Calculated properties

According to HSE06, a neutral gold antisite on the bismuth site (AuBi) in K$_5$AuBi$_2$ (space group No. 166) (32-atom simulation cell) (remark: doubtful: the k-mesh, or the interpolation on it, may be too coarse) has a calculated largest gap near E$_F$ of 0.365 eV, a net magnetic moment of the simulation cell (spin only) of 2 Bohr magnetons and a maximum spin magnetic moment on a single atom of 0.127 Bohr magnetons.
At the r²SCAN0 level, YSc$_2$AlO$_6$ (space group No. 146) shows a calculated largest gap near E$_F$ of 7.429 eV and a calculated highest occupied to lowest unoccupied eigenvalue gap of 7.429 eV.
According to HSE06, a hafnium-on-yttrium substitution (HfY) in YWN$_3$ (space group No. 11) (on 1 of 8 sublattice sites) (remark: doubtful: the k-mesh, or the interpolation on it, may be too coarse) has a calculated largest gap near E$_F$ of 2.156 eV.
At the HSE06+D3(BJ) level, a manganese-on-copper substitution (MnCu) in CuAsSe$_2$ (space group No. 62) (with 6.25% manganese) (remark: doubtful: the moment doesn't fit the electron count, so bands are partly filled on this k-mesh) shows a calculated largest gap near E$_F$ of 0.841 eV, a calculated highest occupied to lowest unoccupied eigenvalue gap of 0.000 eV, a net magnetic moment of the simulation cell (spin only) of 5.001 Bohr magnetons and a maximum spin magnetic moment on a single atom of 4.423 Bohr magnetons.